Calculated properties

According to PBE0-D3(BJ)/SMD//B3LYP-D4 with no outer waters and a literature proton hydration energy, the reaction [Sn(H3SiO4)(H2O)4]⁺ ⇌ [Sn(H3SiO4)(OH)(H2O)2] + H2O + H⁺ in aqueous solution (ligand, in any protonation state: silicate) (remark: the same calculation in ωB97M-V/SMD missed its lab check; the method's mean absolute error on like measurements is 4.1 log units) has an acid ionization constant (pK_a) at 25 °C of 1.9.
At the ωB97M-V/C-PCM//B3LYP-D4 level, the aqueous cleavage of the Si-O bond of Si(OH)3-OC2H5 (a cluster model of deposited SiO2) by HF with H3O⁺ (3 additional explicit water molecules, 1 M preassociated etchant, alternative associative pathway, not the lowest path found) (remark: this method missed its lab check) shows a ΔG‡ at 25 °C (maximum rise in G from the reactants or any prior minimum) of 71.1 kJ mol⁻¹.
At the PBEsol on r2SCAN+rVV10 geometries level, a short-circuited TiN(001)/PbZr0.5Ti0.5O3(001)/TiN(001) heterostructure with PbZr0.5Ti0.5O3 in the tetragonal P4mm phase (16 cation planes thick, ending in (Zr,Ti)O2 below and PbO above, ordered alloy, rock-salt TiN strained to fit the film, abrupt single-domain model) (remark: not checked against measurements; the electrode is strained by up to 5.5%) shows an energy difference between polarization states (up minus down) of 0.61 J/m2.
According to ωB97M-V//ωB97X-D3(BJ), the Ir(PF3)4 + NH3 abstraction channel of the gas-phase IrH(PF3)4 + NH2 reaction (remark: this method missed its lab check on transition metals' reaction enthalpies; strong spin-orbit coupling is left out) has a heat of reaction ΔH at 298 K of -95.5 kJ mol⁻¹, a reaction Gibbs energy Δ_rG at 100 °C and 1 bar of -96.8 kJ mol⁻¹, a reaction Gibbs energy Δ_rG at 200 °C and 1 bar of -96.9 kJ mol⁻¹, a reaction Gibbs energy Δ_rG at 300 °C and 1 bar of -96.9 kJ mol⁻¹ and a reaction Gibbs energy Δ_rG at 400 °C and 1 bar of -96.7 kJ mol⁻¹.
At the PW6B95-D3(BJ)//ωB97X-D3(BJ) level, the gas-phase ligand exchange TaH3Br2 + SiH4 → TaH4Br + SiH3Br (remark: not checked against measurements; the saddle lies below the separated products) shows a ΔH‡ (298 K, singlet path, vs. separated reactants) of 53.9 kJ mol⁻¹.
According to LAK on r2SCAN geometries, an H atom (of a hydroxyl; nearest O at 0.999 and 1.79 Å; its O has In at 2.25 Å (which has 6 O), In at 2.36 Å (6 O), In at 2.37 Å (4 O)) at interstitial H (charge -1; as a hydroxyl; nearest metals In at 2.6 Å, In at 2.6 Å, In at 2.7 Å, Ga at 3.1 Å and In at 3.1 Å) in amorphous In-Ga-Zn oxide (In:Ga:Zn = 4:1:1) (remark: such values missed their lab check, which had only other elements; a learned potential made the glass; metals trap two of the electrons, and in HSE06 such forms are almost never as stable as charge +1; includes a lasting rearrangement of the glass) has a quadrupolar coupling C_Q(²H) of 0.197 MHz and an electric field gradient asymmetry parameter of 0.06.
At the r2SCAN+rVV10 level, polar orthorhombic (Pca21) ZrO2 with Ba on 3.12% of the cation sites and W on 3.12% of the cation sites (stress-free, one quasi-random Zr30BaWO64 cell, single domain, axis 1 the long one and 3 along the polarization as counted from fluorite) (remark: not checked against measurements) shows a piezoelectric strain coefficient d33,f of a laterally clamped film, along c of -6.35 pm/V.
At the r2SCAN molecular dynamics level, the recoil ejection of Cl from the surface of Mo(110), with half a layer of O in threefold hollows (2×1), then modified (added Cl: 3.6 per nm²) (PKA: outermost Cl with 3 Cl–Mo bonds to the surface, direction: outward normal, cell: 1.12 nm², temperature: 0 K) (remark: this method missed its lab check on differences between elements' cohesive energies; from the kinematics of one elastic head-on hit from behind, so not a sputtering threshold) shows a binary-collision lower limit on the He ion energy needed for the threshold recoil of 11.4 eV, a binary-collision lower limit on the Ne ion energy needed for the threshold recoil of 4.50 eV, a binary-collision lower limit on the Ar ion energy needed for the threshold recoil of 4.18 eV, a binary-collision lower limit on the Kr ion energy needed for the threshold recoil of 4.98 eV, a binary-collision lower limit on the Xe ion energy needed for the threshold recoil of 6.22 eV and an incident e⁻ energy at the onset of ejection by direct momentum transfer of 63.3 keV.
According to RPBE on r2SCAN+rVV10 geometries, a shorted metal-ferroelectric-metal structure of Pca2_1 ZrO2(001) with Mo(110) as top and bottom electrodes (8 cation planes thick, bcc Mo strained to fit the film, abrupt single-domain model, polarization counted from cubic fluorite, with 1 O added for each outermost cation at its top interface) (remark: not checked against measurements; an energy is sensitive to the k-mesh) has an energy difference between polarization states (up minus down) of -0.22 J/m2.
According to transition-state theory on r2SCAN+rVV10, one triplet O2 molecule in amorphous SiO_x (x = 1.5) in a supercell of composition Si44O66 (at one cell's bottleneck, in a ring of 7 Si and 7 O atoms, centred 2.32 Å from the nearest atom of the undisturbed glass, closest contact O to O 2.50 Å) (remark: not checked against measurements; the glass is a bond-switching model; the search can miss sites where the gas takes an electron or reacts; uncertain by an order of magnitude or more; a real film may be far more permeable) has a common logarithm of that cell's permeation coefficient in mol/(m s Pa) for a dilute gas at 25 °C of -26.0, a common logarithm of that cell's permeation coefficient in mol/(m s Pa) for a dilute gas at 200 °C of -22.0, a common logarithm of that cell's permeation coefficient in mol/(m s Pa) for a dilute gas at 400 °C of -19.9 and a common logarithm of that cell's permeation coefficient in mol/(m s Pa) for a dilute gas at 900 °C of -17.7.
At the ωB97M-V/SMD//B3LYP-D4 level, H3PO4-mediated Si–O bond scission in the SiO2 model cluster Si(OH)3-OSi(OH)3 in water (without additional explicit water molecules, etchant 1 mol L⁻¹, associative route) (remark: this method missed its lab check; the change with temperature is unreliable) shows a ΔG‡ at 80 °C (maximum rise in G from the reactants or any prior minimum) of 87.1 kJ mol⁻¹, a log10(k_Eyring/s⁻¹) per bond at 80 °C with 1 mol/L etchant of 0.0, a ΔG‡ at 160 °C (maximum rise in G from the reactants or any prior minimum) of 103.3 kJ mol⁻¹ and a log10(k_Eyring/s⁻¹) per bond at 160 °C with 1 mol/L etchant of 0.5.
At the BEEF-vdW on rescaled rev-vdW-DF2 geometries level, N in a subsurface interstitial site below the Si-terminated (021) surface of C49-TiSi2 (axes a < c < b, the most weakly bound atom of an adsorbed layer of 4.9 N atoms/nm² (4 per cell), with the others left on the surface, most stable site 2.37 to 4.73 Å deep) (remark: the same calculation in rev-vdW-DF2 missed its lab check on pure metals; the real surface would probably be partly covered by its own adatoms) shows an energy relative to the N adatom of 2.15 eV.